formula	symmetry	system	functional	result
WSeTe	P3m1	-	PBE+D3(BJ)	unit cell dimension a 3.380 Å; unit-cell edge length c 26.50 Å
tetragonal InBi	P4/nmm	Sn(Bi) center, dopant: Sn, 25%	AM05	electronic density of states near the Fermi level (within about 0.4 eV) 0.446 states/eV per atom